DFT results

At the HSE level, an O vacancy in a stack of amorphous Al2O3 between TiN(001) electrodes with 5.2 more O per nm² (7.6 Å from the electrode's outer plane at interface 1, in the amorphous Al2O3, at a site bonded to 3 Al, 8.6×10¹³ per cm²) (remark: one site in one model; includes another atom's leaving its site; includes a wider rearrangement of the stack; a lone defect's would differ; not checked against measurements) shows an E^f at EF of the metal electrode, vs. O2 molecules of 3.38 eV, an oxygen scavenging energy of this site, with the O ending as an interstitial in the electrode interior (negative = favorable) of 5.11 eV, a scavenging energy for moving this site's O into an existing N vacancy in the electrode (negative = favourable) of -1.08 eV and an energy change on moving this site's O atom to the closer interface (negative if energetically favorable) of 1.37 eV.
At the GGA-PBEsol level, an N vacancy in a stack of orthorhombic Hf0.5Zr0.5O2 between TiN(111) electrodes with 5.6 more O per nm² (1.1 Å inside the electrode from interface 1, at a site bonded to 6 Ti, 6.3×10¹³ per cm²) (remark: one site in one model; not checked against measurements) shows an E^f at EF of the metal electrode, vs. N2 molecules of 3.57 eV.
At the HSE level, interstitial H in the stack W(110)/amorphous HfO2/W(110), with 6.2 additional O/nm² (3.8 Å inside the electrode from interface 1, 8.8×10¹³ per cm²) (remark: one site in one model; not checked against measurements) shows an E^f at EF of the metal electrode, vs. H2 molecules of 0.74 eV.
According to r²SCAN, an O vacancy in a stack of amorphous HfO2 sandwiched between TaN(001) electrodes (2.1 Å from the electrode's outer plane at interface 1, at a site bonded to 3 Hf + 1 Ta, 8.0×10¹³ per cm²) (remark: one site in one model; not checked against measurements) has an E^f at EF of the metal electrode, vs. O2 molecules of 6.51 eV, an oxygen scavenging energy of this site, with the O ending as an interstitial in the electrode interior (negative = favorable) of 5.48 eV, a scavenging energy for moving this site's O into an existing N vacancy in the electrode (negative = favourable) of 4.59 eV and an energy change on moving this site's O atom to the closer interface (negative if energetically favorable) of 1.21 eV.
According to HSE, C on O's site in a stack of amorphous Al2O3 between Mo(110) electrodes (7.9 Å from the electrode's outer plane at interface 1, in the amorphous Al2O3, at a site bonded to 3 Al, 8.9×10¹³ per cm²) (remark: one site in one model; includes another atom's leaving its site; includes a wider rearrangement of the stack; not checked against measurements) has a formation energy for an electron chemical potential equal to the electrode Fermi level, using graphite and gas-phase O2 molecules as references of 7.60 eV.
According to HSE, interstitial N in a stack of monoclinic HfO2(010) between Mo(110) electrodes with 5.6 more O per nm² (1.2 Å from the electrode's outer plane at interface 1, 9.4×10¹³ per cm²) (remark: one site in one model; includes another atom's leaving its site; not checked against measurements) has an E^f at EF of the metal electrode, vs. N2 molecules of -1.84 eV.
According to LAK, interstitial H in a stack of monoclinic HfO2(010) sandwiched between TiN(001) electrodes (1.7 Å from the electrode's outer plane at interface 1, 9.4×10¹³ per cm²) (remark: one site in one model; includes another atom's leaving its site; includes a wider rearrangement of the stack; not checked against measurements) has an E^f at EF of the metal electrode, vs. H2 molecules of -1.94 eV.
At the LAK level, an O vacancy in an m-HfO2(010) stack contacted on both sides by Pt(111) electrodes (2.1 Å from the electrode's outer plane at interface 1, at a site bonded to 2 Hf + 1 Pt, 9.4×10¹³ per cm²) (remark: one site in one model; run without spin; not checked against measurements) shows an E^f at EF of the metal electrode, vs. O2 molecules of 2.34 eV, an oxygen scavenging energy of this site, with the O ending as an interstitial in the electrode interior (negative = favorable) of 3.60 eV and an energy change on moving this site's O atom to the closer interface (negative if energetically favorable) of 0.05 eV.
At the GGA-PBEsol level, the La_Zr substitutional defect in the TiN(001)/m-ZrO2(010)/TiN(001) heterostructure (2.7 Å from the electrode's outer plane at interface 1, at a site bonded to 1 N + 6 O, 9.2×10¹³ per cm²) (remark: one site in one model; not checked against measurements) shows a formation energy E_form at the metal electrode's Fermi level (chemical potentials from dhcp La and hcp Zr) of -0.36 eV.
According to r²SCAN, interstitial F in a stack of amorphous SiO2 between W(110) electrodes with 1.8 more O per nm² (1.6 Å from the electrode's outer plane at interface 1, 8.8×10¹³ per cm²) (remark: one site in one model; not checked against measurements) has an E^f at EF of the metal electrode, vs. F2 molecules of -4.02 eV.
According to LAK, an O vacancy in a sandwich of monoclinic HfO2(001) between Ti3AlC(001) electrodes (4.9 Å from the electrode's outer plane at interface 1, in the monoclinic HfO2, at a site bonded to 3 Hf, 7.5×10¹³ per cm²) (remark: one site in one model; not checked against measurements) has an E^f at EF of the metal electrode, vs. O2 molecules of 6.69 eV, an oxygen scavenging energy of this site, with the O ending as an interstitial in the electrode interior (negative = favorable) of 2.84 eV, a scavenging energy for moving this site's O into an existing C vacancy in the electrode (negative = favourable) of 1.53 eV and an energy change on moving this site's O atom to the closer interface (negative if energetically favorable) of 1.14 eV.
According to HSE, interstitial O in a stack of amorphous SiO2 between TaN(001) electrodes with 4.0 more O per nm² (8.3 Å from the electrode's outer plane at interface 1, in the amorphous SiO2, 8.0×10¹³ per cm²) (remark: one site in one model; the defect moves or rebonds away from this site; includes a wider rearrangement of the stack; a lone defect's would differ; only one void was searched; not checked against measurements) has an E^f at EF of the metal electrode, vs. O2 molecules of -2.62 eV.
According to LAK, interstitial H in a stack of amorphous HfO2 and amorphous SiO2 between TiN(001) electrodes with 1.7 more O per nm² (10.4 Å from the electrode's outer plane at interface 2 (with the amorphous SiO2) and 0.5 Å from the boundary between the oxides, in the amorphous SiO2, 8.6×10¹³ per cm²) (remark: one site in one model; includes a wider rearrangement of the stack; only one void was searched; not checked against measurements) has an E^f at EF of the metal electrode, vs. H2 molecules of 0.27 eV.
At the LAK level, interstitial O in a stack of amorphous HfO2 between Ru(0001) electrodes (3.5 Å inside the electrode from interface 1, 10.5×10¹³ per cm²) (remark: one site in one model; not checked against measurements) shows an E^f at EF of the metal electrode, vs. O2 molecules of 1.10 eV.
At the HSE level, an O vacancy in a stack of amorphous Al2O3 between W(110) electrodes (1.4 Å from the electrode's outer plane at interface 1, at a site bonded to 1 Al + 3 W, 8.8×10¹³ per cm²) (remark: one site in one model; not checked against measurements) shows an E^f at EF of the metal electrode, vs. O2 molecules of 4.18 eV and an oxygen scavenging energy of this site, with the O ending as an interstitial in the electrode interior (negative = favorable) of 4.89 eV.
According to HSE, F on O's site in a stack of amorphous SiO2 between TiN(001) electrodes with 1.7 more O per nm² (9.0 Å from the electrode's outer plane at interface 1, in the amorphous SiO2, at a site bonded to 2 Si, 8.6×10¹³ per cm²) (remark: one site in one model; the defect moves or rebonds away from this site; not checked against measurements) has an E_f at the electrode's EF (F2 and O2 molecule references) of 1.93 eV.